Computed values

fluorinated rutile GeO2(110), with 5.6 terminal F and 5.6 bridging F per nm², after replacing 3.7 O per nm² by 2 F each, 1.07 nm² cell
functional: r2SCAN+rVV10
remark: a rebuilt layer, which a real surface needn't reach; sensitive to the slab's thickness
mean F-Ge bond length (added F bonded to 1 Ge): 1.699 Å